First-principles data

compound, space group, functional, remark, result
magnesium orthovanadate, "Cmce, no. 64", "Meep, on r²SCAN+U with the gap of HSE06", -, wire grid's extinction ratio at 248 nm 3.1 dB; wire grid's transmittance at 248 nm 91 %
NiMnSc2O6, P21/c, Boltzmann equation in r²SCAN+U, without scattering by spins, ratio of the best direction's lattice thermal conductivity to the worst's at 300 K by the Boltzmann equation in r2SCAN+U 1.23; lattice thermal conductivity in its worst direction at 300 K by the Boltzmann equation in r2SCAN+U 4.39 W/(m K); mean lattice thermal conductivity at 300 K by the Boltzmann equation in r2SCAN+U 4.93 W/(m K)